Simulation summary

formula & system & method & remark & log10 of the uptake rate on W(110) over that on SiO2 (150 °C) \\
\hline
clean tungsten (110) versus OH-terminated amorphous SiO$_{2}$ (4.1 OH/nm²) & initial uptake of tetraisopropoxohafnium after the inhibitor acetic acid (100 Pa; a layer with a one-molecule gap in each cell wherever it stays), at 10 Pa precursor & transition-state theory on optB88-vdW//r2SCAN+rVV10 (no better than guessing on published processes) & r2SCAN+rVV10 missed its lab check on sticking probabilities; first steps on ideal surfaces, not a film's selectivity; one patch of a glass that a learned potential made; the slab has a lower form; this approach missed its lab check on selectivity; uptake on SiO2 is rough; uptake on W(110) is rough & -28.8 \\